First-principles data

CsMg4Bi3 (P4/mmm)
functional: TASK
electron effective mass: 0.37 m₀

BiO6RbV2 (I-42m)
functional: WC
net magnetization: 0.07 μ_B/atom

As2BaCa2OSr (I4mm)
functional: DFT (r2SCAN)
density: 4.311 g cm⁻³
mean nearest-neighbor separation: 2.709 Å
lattice parameter a: 4.673 Å
c: 16.62 Å
average nearest-neighbor distance at the 9-coordinate As site: 3.279 Å

Ni4PdPt2 (C2/m), ferromagnetic
functional: BEEF-vdW
net magnetization: 0.53 μ_B/atom

Ca2HgO2I2 (C2/m)
functional: DFT (r2SCAN)
cell volume per atom: 24.4 Å³/atom

gallium orthotantalate (C2/m)
functional: SCAN
mh* (harmonic average over directions): 2.670 m₀

magnesioferrite (magnesium ferrite)
functional: MGGAC
remark: not the ground state
net magnetization: 1.43 μ_B/atom
measured: saturation moment per atom = 0.157 μB (spinel)

AsBa2BiLi2 (Ama2)
functional: DFT (r2SCAN)
remark: doubtful: the cell isn't fully relaxed
cell volume per atom: 30.4 Å³/atom

O6TeY2 (I-42m)
functional: rMS-RPBEl
remark: doubtful
mh* (harmonic average over directions): 1.805 m₀

Au2CdGeSe2Te2 (Fmm2)
functional: DFT (r2SCAN)
density: 7.151 g cm⁻³
mean nearest-neighbor separation: 2.566 Å
lattice parameter a: 8.697 Å
b-axis lattice constant: 8.792 Å
c: 12.05 Å
average nearest-neighbor distance at the 4-coordinate Au site: 2.658 Å

Rb2CdGeSe4 (I-4)
functional: evGW0@r²SCAN
calculated direct band gap: 3.163 eV

Ge4Nb3Ti3 (Amm2), (001) in-plane biaxial strain of -2%
functional: DFT (r2SCAN)
cell volume per atom: 15.9 Å³/atom

LiNbOsSn (F-43m)
functional: PET-OMAD-S (machine-learned potential)
remark: without LO-TO splitting
ω_max(Γ): 380 cm⁻¹

NiSb4Te7 (P-3m1), at 4 gigapascals
functional: r²SCAN+rVV10
relative change in volume ΔV/V0: -8.634 %

CHg3N2Ti9 (P-3m1), using the Ti9Zn3CN2 cell parameters
functional: DFT (r2SCAN)
calculated electronic band gap: 0.00 eV

Hf4Ni (Ibam)
functional: PET-OMat-S (machine-learned potential)
bulk modulus K: 106 GPa

Co2LaP (Cmmm), AFM stacking of FM (100) layers
functional: DFT (PBEsol)
density: 7.685 g cm⁻³
mean nearest-neighbor separation: 2.438 Å

C2CrN2Nb3 (P3m1)
functional: DFT (r2SCAN)
cell volume per atom: 10.5 Å³/atom

Sn4Pb4SeSTe6 (P-1)
functional: DFT (r2SCAN)
remark: doubtful
mh* (harmonic average over directions): 0.079 m₀

MoNb2O8 (Cmm2), (001) in-plane biaxial strain of +1%
functional: SCAN
calculated direct band gap: 2.074 eV

C3CdTi4 (P63/mmc)
functional: DFT (r2SCAN)
D(E) averaged from about 0.4 eV below to about 0.4 eV above EF: 0.344 states/eV per atom

NiRu7W2 (P3m1)
functional: hybrid DFT (HSE06)
formation enthalpy: 0.12 eV atom⁻¹

CdCu2S4Si (Pmn21), at 2.5 gigapascals
functional: DFT (PBEsol)
median optical transition energy: 5.210 eV

CrN5Ti4 (R-3m)
functional: PET-OMat-S (machine-learned potential)
formation enthalpy: -1.52 eV atom⁻¹

BiInSn (I4mm)
functional: MACE-MPA-0 (machine-learned potential)
remark: doubtful: it relaxed to a cell whose proportions differ from the given one's by over 8%
formation enthalpy: 0.04 eV atom⁻¹

oxygen difluoride (Pnma), at 6 gigapascals
functional: r²SCAN+D3(BJ)
remark: doubtful
mh* (harmonic average over directions): 3.433 m₀

Ge2Ni7V (I4/mmm), at 4 gigapascals
functional: DFT (r2SCAN)
calculated electronic band gap: 0.00 eV

Al2Cu2HgS5 (Cm)
functional: MACE-MPA-0 (machine-learned potential)
VRH shear modulus G: 24.55 GPa
E_Hill: 65.61 GPa
Poisson's ratio (Hill): 0.336
polycrystalline P-wave velocity: 4.741 km/s
speed of sound (shear waves, polycrystal): 2.354 km/s
elastic Debye temperature θD: 288.3 K

Ge4SSe5 (C2/m)
functional: DFT (PBEsol)
D(E) averaged from about 0.2 eV below to about 0.2 eV above EF: 0.321 states/eV per atom

AuRhSe2 (P63/mmc)
functional: N12
elastic modulus C33: 256.7 GPa
elastic modulus C44: 13.09 GPa
Poisson's ratio (Hill): 0.372
polycrystalline P-wave velocity: 3.787 km/s
speed of sound (shear waves, polycrystal): 1.709 km/s
elastic Debye temperature θD: 205.7 K

Pb7Se6Te (C2/m)
functional: WC
calculated direct band gap: 0.341 eV

CrF2Sn2Te2 (P-4m2)
functional: SevenNet-l3i5 (machine-learned potential)
remark: not the ground state
cell volume per atom: 23.8 Å³/atom